Computed values

crystal & symmetry & functional & remark & energy of mixing from In2O3 and Ti2O3 in the R-3c structure [meV/atom] \\
\hline
TiInO$_{3}$ & R3c, rhombohedral & PW91 & doubtful: it includes the strain energy of another functional's geometry & 88.98 \\
Ti3InO6 & R3 & revPBE & doubtful: it includes the strain energy of another functional's geometry & 77.68 \\